Calculated properties

When the neutral ruthenium vacancy (V_Ru) in Mo2RuAl5 (P4/mmm) (pure-element reservoirs, 32-atom supercell) is calculated with vdW-DF-cx (remark: doubtful: it includes the strain energy of another functional's geometry), the defect formation energy is 0.42 eV.
We ran HSE12s on CoPt3 (Pm-3m) and found that its density of states within about 0.4 eV of the Fermi level is 0.518 states/eV per atom, its spin polarisation near the Fermi level is -7.23 % and its largest spin moment on one atom is 2.662 μB. When it is measured, the ordered moment is 1.64 μB (Cu3Au type, for Co, atomically ordered).
We ran HSE06 on the (001) surface of CaSn2Bi2 (Cmcm) (9.2 Å film) (remark: doubtful: it includes the strain energy of another functional's geometry) and found that its surface energy is 0.43 J/m².
When Ni2Co4PdPt (Pm) is calculated with TM, the calculated band gap is 0.00 eV.